Computed values

Compound	Space group	Case	Functional	Remark	Specific surface energy [J/m2]
(112̄0) CHf₂N surface	R3̄m	d_slab = 6.4 Å	PBE	doubtful: it includes the strain energy of another functional's geometry	3.34
(010) AsB₂N surface	Cm	d_slab = 5.6 Å	SevenNet-0 (machine-learned potential)	-	0.21